* B2 zirconium cobalt, neutral vacant cobalt site, 32-atom supercell: DFT (r2SCAN) (remark: not the ground state) average outward displacement of the defect's nearest neighbors -0.052 Å, greatest distance moved by any host atom 0.052 Å
* Ca2Pd2Bi, (100)-oriented slab, thickness ≈ 8 Å, indices referred to the ordered cell, Sr substituted for the outermost Ca: DFT (PBEsol) nearest-neighbor distance averaged over all atoms 2.867 Å, out-of-plane distance between the outermost atoms 6.580 Å, distance from a substituted site to the nearest host atom in the film 3.004 Å